Compound & Space group & System & Theory & Remark & E − E_ref (no ZPE, ref. = most stable site in r2SCAN, with Cl adjacent to 6 Nb + 1 N and host N moved off-lattice) [eV] \\
\hline
Nb₂N & P-31m & interstitial chlorine atom (Clᵢ), another low-energy site, Cl coordinated by 6 Nb and 1 N, host N displaced off its lattice sites, 2.07 Å from the nearest ideal Nb site & r²SCAN & not checked against measurements; the lowest interstitial has a host atom off its site, which may take a high barrier to reach & 0.07 \\